First-principles data

Crystal  Case  Functional  Remark  Result
substitutional P at a site 2.5 Å below the Mo(111) surface  -  BEEF-vdW on rescaled rev-vdW-DF2 geometries  the same calculation in rev-vdW-DF2 missed its lab check on pure metals  ΔE for host + PH3(g) → host with P in place of one Mo + 3/2 H2(g) + Mo(s) 0.18 eV; segregation energy relative to the equivalent site 5.2 Å below the surface (negative if this site is favored) -0.03 eV
Al-terminated RuAl(100) with one Ru atom 4.3 Å below the surface replaced by Zr  -  rev-vdW-DF2  this method missed its lab check on pure metals  substitutional formation energy E_form (Zr supplied by solid zirconium, Ru removed to solid ruthenium) 0.20 eV
one ruthenium atom incorporated on the molybdenum sublattice of tetragonal MoSi2 at 1.1 Å below the silicon-terminated (112) face  -  RPBE on rescaled rev-vdW-DF2 geometries  the same calculation in rev-vdW-DF2 missed its lab check on pure metals  substitutional formation energy E_form (Ru supplied by solid ruthenium, Mo removed to solid molybdenum) -0.33 eV; segregation energy relative to the equivalent site 5.0 Å below the surface (negative if this site is favored) -0.37 eV
one carbon atom incorporated on the titanium sublattice of C54-type TiSi2 at 4.7 Å below the silicon-terminated (111) face  shortest axis a, longest axis c, carbon relaxes out of the lattice site  BEEF-vdW on rescaled rev-vdW-DF2 geometries  the same calculation in rev-vdW-DF2 missed its lab check on pure metals; the clean surface is partly reconstructed; metastable, as a structure with a displaced host atom lies lower  substitutional incorporation energy (C supplied by gaseous CH4 minus 2 H2, displaced Ti going to crystalline Ti) 6.38 eV
(100) face of rhodium with one platinum atom incorporated substitutionally in its first atomic layer  -  BEEF-vdW on rescaled rev-vdW-DF2 geometries  the same calculation in rev-vdW-DF2 missed its lab check on pure metals  substitutional formation energy E_form (Pt supplied by solid platinum, Rh removed to solid rhodium) -0.35 eV; segregation energy relative to the equivalent site 3.7 Å below the surface (negative if this site is favored) -0.31 eV
N in place of one Ru atom in the top plane of the stepped Ru(10-15) surface  N relaxes off the site  BEEF-vdW on rescaled rev-vdW-DF2 geometries  the same calculation in rev-vdW-DF2 missed its lab check on pure metals  ΔE for host + NH3(g) → host with N in place of one Ru + 3/2 H2(g) + Ru(s) 1.15 eV; segregation energy relative to the equivalent site 3.9 Å below the surface (negative if this site is favored) -2.61 eV
F in place of one Si atom 4.9 Å below the Ni/Si-terminated NiSi(111) surface  axes b < a < c  rev-vdW-DF2  this method missed its lab check on pure metals  substitution energy of F for Si (F referenced to gas-phase HF minus ½ H2, Si to solid Si) 2.71 eV